Simulation summary

We ran GGA-PBEsol on the (0001) surface of NbGe2 (P6422) (6.8 Å film) and found that its surface energy is 2.05 J/m².